Formula	System	Method	Shortest O–Mg bond [angstrom]	Largest bonded O–Mg distance [angstrom]	Interatomic distance of the O-Al bond (substrate to adsorbate) [angstrom]
bare MgO (100) substrate	surface O atom (bonded to 4 Mg, and to Al of the adsorbate; 0.4 Å above the adsorbate-free surface's top heavy atom) beside intact adsorbed AlCl3, adsorption density 0.71 nm⁻²	r2SCAN+rVV10	2.23	2.26	1.78